Formula  Symmetry  Method  Result
Li3BS3  Pnma  r2SCAN  hole effective mass along the b axis 1.3 mₑ; m_h* (∥ c) 1.3 mₑ; m_h* along a 8.9 mₑ
ordered Hg0.5Cd0.5Te  Pmn2_1  r²SCAN+rVV10  m_h* along a 0.52 mₑ; hole effective mass along the b axis 0.68 mₑ; m_h* (∥ c) 0.95 mₑ
C15H8ClFO2  P-1  r²SCAN+rVV10  effective hole mass at 19 degrees from the direction perpendicular to the a–c plane 3.5 mₑ; m* of holes at 17° from the a-axis 5.1 mₑ
FeLa3SiS7  P6_3  r2SCAN  m_h* (∥ c) 2.4 mₑ
C22H16Cd3N30S6  P-1  r²SCAN+rVV10  m* of holes at 4° from the a-axis 13 mₑ; effective hole mass at 12 degrees from the direction perpendicular to the a–c plane 29 mₑ
CdAg2Br2Cl2  Pmn2_1  r²SCAN+rVV10  m_h* along a 0.78 mₑ; m_h* (∥ c) 4.6 mₑ; hole effective mass along the b axis 19 mₑ
Er2Si2O7  C2/m  r2SCAN  [10−1] hole mass 1.8 mₑ; hole effective mass along a direction 20° from [101] 5.6 mₑ; hole effective mass along the b axis 5.8 mₑ
BaRh4S8  C2/m  r2SCAN  hole effective mass along a direction 2° from [10−1] 1.6 mₑ; hole effective mass along a direction 21° from [101] 2.3 mₑ; hole effective mass along the b axis 2.7 mₑ